DFT results

- reactant complex of the gas-phase reaction Hf(CH3)2Cp2 + Si(OH)(OSiH3)3 → Hf(CH3)Cp2(OH) + Si(CH3)(OSiH3)3, singlet; second reactant: a molecular model of a lone silanol; surface modeled: silica: ωB97X-D3(BJ) Si–C separation for the bond created by the reaction 4.13 Å, Mayer bond order of the new Si–C bond made by the reaction 0.00
- amorphous HfO₂ with 6.7 OH/nm², reaction O-H* + AsH3 → O-AsH2* + H2, 1.19 nm² surface unit cell, gas-phase pressure of 10 Pa: transition-state theory on r2SCAN+rVV10 (remark: this method missed its lab check on sticking probabilities; a lower path may exist; one patch of a glass that a learned potential made; with estimated vibrations) Arrhenius activation energy of the surface reaction starting from the adsorbed state at 250 °C 2.30 eV, log10 of the prefactor of the reaction from the adsorbed state in s⁻¹ at 250 °C 11.7, log10 of the first-order rate constant for reaction of the adsorbed species, in s⁻¹, at 250 °C -10.4, log10 of the reverse rate constant in s⁻¹ at 250 °C -0.5, log10 of the fraction of impinging molecules that react at 250 °C -21.1
- bcc V: rev-vdW-DF2 (remark: has imaginary modes) maximum phonon frequency without LO-TO splitting 272 cm^-1, ZPE 0.033 eV/atom, vibrational entropy S_vib(298 K), per mol f.u. 31.2 J/(mol K)
- hydroxylated α-Al₂O₃(0001) with 15.3 bridge-bonded OH per nm², in which 5.1 OH per nm² have been substituted by Cl, reaction OH(surface) + HCl(g) → Cl(surface) + H2O(g), 1.37 nm² slab cell: HSE06//r2SCAN+rVV10 (remark: not checked against measurements; a rebuilt layer, which a real surface needn't reach) mean reaction energy between zero coverage and this coverage 0.24 eV, average ΔE of reaction over the coverage range from 0.7 per nm² to the present coverage 0.23 eV
- a-InGaZnO₄, O atom (bonded to 1 In and 2 Zn; 3.01 Å from the defect) at an O vacancy (charge 0; the missing O was bonded to 2 In, 1 Ga and 1 Zn; nearest metals Ga at 1.4 Å, In at 2.0 Å, Zn at 2.5 Å, In at 2.7 Å and Zn at 3.2 Å): LAK on r2SCAN geometries (remark: such values missed their lab check; a learned potential made the glass; the sign means little, as η is near 1) C_Q (e²qQ/h) of ¹⁷O 4.10 MHz
- gas-phase reaction Ti(C5Me5)(OMe)3 + NH3 → Ti(NH2)(OMe)3 + C5Me5H: PBE0-D3(BJ) (remark: not checked against measurements; the barrier from the reactants' complex may be much higher) one-step barrier height in enthalpy at 298 K with respect to the free reactants 139.8 kJ mol⁻¹, ΔS‡ (298 K, 1 bar), one step, relative to separated reactants -125 J/(mol K)
- gaseous Ga(NH2)3, name: triamidogallium: ωB97X-D3(BJ) distance between the central Ga atom and a coordinating N atom 1.825 Å, N–Ga–N valence angle 120 deg
- (001)Si/SiO₂ structure at 1.5% equibiaxial compressive strain, O vacancy (charge 0; 0.4 Å into the Si from the interface; nearest its centre are Si at 1.3 Å, Si at 1.4 Å and O at 2.4 Å) in a stack: PBEsol on HSE06 geometries (remark: atoms' shifts narrowly missed their lab check; one small model of the interface) mean initial-state Si 2p core-electron binding energy shift (ΔCEBE) induced by the defect on 2 atoms lying 4.1 Å from its centre -0.03 eV
- pristine CoSi₂(111) terminated by a complete Si–Co–Si triple layer, Cl atom (bonded to Si and Co of the surface; one of 2 alike) of reacted SOCl2 (split into OS (on Co and Si) and 2 × Cl (on Co and Si)), surface coverage 0.91 nm⁻²: r2SCAN ΔSCF on r2SCAN+rVV10 geometries (remark: not checked against measurements; other products may be lower) Cl 2p3/2 binding energy shift relative to Cl bonded to S in gas-phase SOCl₂ (work function of the adsorbate-free surface added) -2.39 eV, ΔBE_initial(Cl 2p3/2) vs. Cl bonded to S in SOCl₂(g), with Φ of the adsorbate-free surface added 0.27 eV, final-state term of ΔBE(Cl 2p3/2) vs. Cl bonded to S in gas-phase SOCl₂, after adding the work function Φ of the adsorbate-free surface -2.66 eV
- AlN, substitutional C on the N site (CN), defect conc. 1E20/cm³, zero charge, 1 unpaired e⁻, directional avg.: PBEsol (partly with r2SCAN force constants) + T-matrix and Boltzmann transport (remark: the same calculation in r2SCAN missed its lab check; leaves out scattering by the defect's spin or reorientation; from a small supercell, whose images affect the defect strongly; rough, as a distortion around the defect is nearly unstable; the force constants are rough; sensitive to a small gap between the defect's levels) lattice thermal conductivity at 300 K with a boundary scattering length of 20 nm 29.0 W/m·K, lattice thermal conductivity at 300 K with a boundary scattering length of 100 nm 60.5 W/m·K, lattice thermal conductivity at 300 K with a boundary scattering length of 1000 nm 87.4 W/m·K
- Co(0001) (clean surface), reaction MoCl5 → MoCl4* + Cl* at a full inhibitor layer of acetylacetone (enol) (bound by Hacac → C5H7O2* + ½ H2; 2.7 per nm²), in-plane cell area 1.47 nm²: r2SCAN+rVV10 (remark: not checked against measurements; the top may be a constrained point on the way into the layer) energy of the transition state with respect to the separated reactants -1.48 eV
- a 2-atom Ag cluster on bare TaC(100), lowest flat-lying form: r2SCAN+rVV10 minimum Ag–Ag distance within the cluster 2.71 Å, shortest distance to a surface C atom 2.46 Å, net Bader charge of the cluster -0.12 e, net spin magnetization of the cluster by Hirshfeld partitioning 0.0 Bohr magnetons, binding energy of the cluster to the surface, relative to the free cluster in the same frozen geometry (positive if bound) 2.49 eV
- hydrogen-terminated silicon (111) with one Si-H bond per top-layer atom, etch step (*Si)3SiBr + HBr(g) → (*Si)2SiBr2 + *SiH (HBr breaking the Si-Si back bond), A_cell = 1.15 nm²: r2SCAN+rVV10 (remark: not checked against measurements) adsorption energy ΔE_ads of the unreacted species (more negative = more strongly bound) -0.19 eV
- amorphous In-Ga-Zn oxide (In:Ga:Zn = 10:1:1), O atom (bonded to 3 In and 1 Ga; to 2 In and 1 Ga without the defect; 3.50 Å from the defect) at an O vacancy holding two H (charge 0; as two H on metals; the missing O was bonded to 2 In, 1 Ga and 1 Zn; nearest metals Ga at 2.2 Å, Zn at 2.2 Å, In at 2.2 Å, In at 2.3 Å and In at 3.6 Å): LAK on r2SCAN geometries (remark: such values missed their lab check; a learned potential made the glass) C_Q (e²qQ/h) of ¹⁷O 3.16 MHz
- Al(C₂H₅)F₂* dissociation to AlF₂* + C₂H₅* on Al₃Ta(110)-Al: rev-vdW-DF2 (remark: this method puts whole depositions too far uphill) ΔE_rxn (species adsorbed separately) 0.80 eV
- the gas-phase ligand exchange Cu(hfac)(vtms) + AlH3 → CuH(vtms) + AlH2(hfac), hfac: hexafluoroacetylacetonate, vtms: vinyltrimethylsilane, SiC5H12: ωB97M-V//ωB97X-D3(BJ) Eckart tunnelling factor κ at 100 °C for the highest TS 1, Eckart tunnelling factor κ at 200 °C for the highest TS 1, Eckart tunnelling factor κ at 300 °C for the highest TS 1, Eckart tunnelling factor κ at 400 °C for the highest TS 1